Calculated properties

compound & symmetry & method & result \\
\hline
tetragonal Co$_{2}$FeAl & P4/mmm & r²SCAN & V$_{zz}$(Al) 0.42 ×10²¹ V/m²; η of the EFG at Al 0.00; modulus of the aluminum nuclear quadrupole coupling e²Qq/h 1.50 MHz; highest NQR transition frequency for Al 0.451 MHz \\
RbCdRhBr6 & P312 & r²SCAN+rVV10 & V$_{zz}$(Rb) -3.15 ×10²¹ V/m²; η of the EFG at Rb 0.00; modulus of the rubidium nuclear quadrupole coupling e²Qq/h 10.2 MHz; highest NQR transition frequency for Rb 5.09 MHz; V$_{zz}$(Cd) 2.56 ×10²¹ V/m²; η of the EFG at Cd 0.00 \\